| formula | space group | case | method | remark | result |
|---|---|---|---|---|---|
| β-Si3N4 | P63/m | P on Si's site next to interstitial H, charge +1, spin 1/2, about C1 symmetry, nucleus: P with 4 N at 1.65 to 1.66 Å, part of the defect, 3.11 Å from the atom with the most spin | HSE | this charge is never the stable one | Voronoi spin population of the atom 0.001 electrons; Np↑ − Np↓ in the atom's PAW sphere 0.001 electrons; atomic d spin population ρd (PAW sphere) 0.001 electrons |
| hydroxylated (1̄11) surface of monoclinic HfO₂ with 2.3 terminal and 2.3 bridging OH groups per nm² | - | C atom (bonded to 2 H and 2 C) of intact adsorbed (3-aminopropyl)triethoxysilane, 0.76 nm⁻² coverage | PBEsol ΔSCF on r2SCAN+rVV10 geometries | not checked against measurements; partly dissociated, with a bond stretched by over 18%; a bond of the surface opens | core-level C 1s binding-energy shift (relative to C bonded to 2 H and 2 C in gaseous APTES) -0.44 eV |
| initially bare Si(100), with buckled dimers (p(2×2)), then modified (added Cl: 3.4 per nm²) | - | recoil ejection of SiCl from the surface, kick along the outward normal to the group SiCl as a whole, which has 3 Si-Si bonds to the surface and whose Si lies 1.94 Å below the highest atom, 1.18 nm² cell at 0 K, one trajectory after a recoil of 9.252 eV | r2SCAN molecular dynamics | - | attractive force drawing SiCl back to the surface after 119.84 fs 0.55 eV/Å; attractive force drawing SiCl back to the surface after 157.23 fs 0.18 eV/Å |
| single Ni self-adatom on Ni(111) under 1.5% biaxial tension | - | - | transition-state theory on RPBE | not checked against measurements | hopping rate per path in the easiest direction at 25 °C 5.9e+10 s⁻¹ |
| reaction MoCp2Cl2* + SiH3* → MoCp2Cl* + SiH3Cl* on Mo(110) | - | - | optB88-vdW//rev-vdW-DF2 | the same calculation in rev-vdW-DF2 missed its lab check; the barrier may be far too high, as the path may not begin at the reactant's lowest pose; only an estimate, as no saddle converged | barrier height from the separately adsorbed reactants 1.87 eV |
| reaction Ti(CH3NCH2)(N(CH3)2)Cl2* → Ti(N(CH3)2)Cl2* + CH3NCH2* on N/Ti-terminated TiN(100) | - | - | harmonic transition-state theory on r2SCAN+rVV10//rev-vdW-DF2 | the same calculation in rev-vdW-DF2 missed its lab check on barriers | log10 of the forward rate constant in s⁻¹ at 200 °C 0.3; log10 of the forward rate constant in s⁻¹ at 300 °C 2.7; log10 of the forward rate constant in s⁻¹ at 400 °C 4.3; 300 °C reverse rate constant per site at unit coverages, log10(k/s⁻¹) 12.7 |
| vapor-phase abstraction reaction of AlF₃ with hydrogen atoms producing AlF₂ and HF | - | - | ωB97X-D3(BJ) | - | Hirshfeld atomic charge of aluminum in product 1 0.60 e; interatomic distance R(H-F) of the newly created bond in the second product 0.93 Å; H–F Mayer bond order in the second product (new bond) 0.97 |
| amorphous In-Ga-Zn-O (In:Ga:Zn = 2:1:2) | - | O atom (bonded to 2 In and 2 Zn at 1.95 to 2.51 Å), quenched structure 3, no defects | r²SCAN | such values missed their lab check; a learned potential made the glass | ¹⁷O quadrupolar coupling constant C_Q -3.80 MHz; asymmetry ηQ of the quadrupole coupling tensor 0.58 |
| Bi-doped Al Σ5 (210)[001] symmetric tilt grain boundary (fcc) | - | areal solute density 1/0.89 nm⁻² | r²SCAN | this method missed its lab check | energy change on moving the solute from a substitutional site in bulk Al to the most stable segregation site -1.40 eV |
| amorphous In-Ga oxide (In:Ga = 3:1) | - | In atom (with a share of the trapped electrons; neighbours O at 2.20, 2.22, 2.32 and 2.45 Å; nearest metal In at 3.05 Å; 3.1 Å from the defect) at interstitial H (charge -1; as a hydroxyl; nearest metals In at 2.6 Å, Ga at 2.6 Å, In at 2.8 Å, In at 2.8 Å and In at 3.1 Å) | r²SCAN | such values missed their lab check, which had only other elements; a learned potential made the glass; it may ionize in a larger cell; metals trap two of the electrons, and in HSE06 such forms are almost never as stable as charge +1; includes a lasting rearrangement of the glass; the sign means little, as η is near 1 | quadrupole coupling constant C_Q of ¹¹⁵In 227 MHz; asymmetry ηQ of the quadrupole coupling tensor 0.90 |
| zinc-blende SiC | - | lanthanum-on-carbon substitution, off-centre La configuration, q = +3, n_def = 1 × 10^20 cm^-3, phonon–electron scattering omitted | r2SCAN + T-matrix and Boltzmann transport | this method missed its lab check on dopants that give free carriers; the defect's scattering is probably a little low; may not be converged in the phonon mesh | lattice contribution to the thermal conductivity at 200 K 164 W/(m K); lattice contribution to the thermal conductivity at 400 K 114 W/(m K); lattice contribution to the thermal conductivity at 600 K 89.5 W/(m K) |
| hydroxylated monoclinic ZrO2(-111), with 4.5 bridging OH per nm², carrying the product of Mo(CO)6 → Mo(CO)5* + CO | - | reaction Mo(CO)5* + H2 → Mo(CO)5(H2) (which leaves the surface), 1.33 nm² cell, gas at 10 Pa | transition-state theory on rev-vdW-DF2//r2SCAN+rVV10 | not checked against measurements | Arrhenius activation energy for reaction from the adsorbed state (250 °C) 0.94 eV; log10 of the rate constant from the adsorbed state in s⁻¹ at 250 °C 3.4; log10 of the back-reaction rate constant in s⁻¹ at 250 °C 10.1; log10 of the reactive sticking coefficient at 250 °C -10.1 |
| amorphous In2O3 | - | O atom (bonded to 4 In; 3.83 Å from the defect) at interstitial H (charge -1; as H on metal; nearest metals In at 1.8 Å, In at 2.0 Å, In at 2.2 Å, In at 3.0 Å and In at 3.4 Å) | LAK on r2SCAN geometries | such values missed their lab check; a learned potential made the glass; usually not the lowest form at this charge; includes a lasting rearrangement of the glass | ¹⁷O quadrupolar coupling constant C_Q -2.28 MHz |
| a free-standing (101) film of 6 cation layers cut from polar orthorhombic (Pca21) Hf0.5Zr0.5O2 | - | polar axis c, Hf and Zr in alternate planes, with 3 H2O taken up on each face and 1 × (H⁺ taken off on the positive face and H⁺ added on the negative face) per 37 Å² cell | r2SCAN+rVV10 | not checked against measurements; sensitive to the arrangement of H; the k-mesh can miss a band edge | ionization potential of the positively poled surface 6.86 eV; ionisation potential at the negatively polarised face 5.60 eV; EA (positive polar face) 2.30 eV; electron affinity (EA) on the face with negative polarisation charge 1.04 eV; computed Eg (counting any surface states) 4.56 eV |
| Ru (0001), bare | - | reaction Ru(EtCp)2 → C14H17Ru* + H* (by C-H scission; Ru(EtCp)2 = bis(ethylcyclopentadienyl)ruthenium) at a full inhibitor layer of butylphosphonic acid (bound by BuPO3H2 → PC4H10O3* + ½ H2; 5.7 per nm²), surface cell area 1.57 nm² | optB88-vdW//r2SCAN+rVV10 | not checked against measurements; a structure isn't fully relaxed; a surface atom is drawn up, over an unknown barrier; from a constrained structure, not a true saddle; the reference layer relaxed to a lower form | transition-state energy relative to the separated reactants 7.35 eV; energy barrier with respect to the adsorbed state 8.24 eV; shift of the transition-state energy by the inhibitor, inhibited less uninhibited surface, each at its best site 9.02 eV |
| the gas-phase dissociative ionization e⁻ + ZnH(NHtBu) → Zn(NHtBu)⁺ + H + 2 e⁻ | - | - | B2GP-PLYP-D3(BJ)//ωB97X-D3(BJ) | not checked against measurements | thermochemical onset at 0 K 10.71 eV |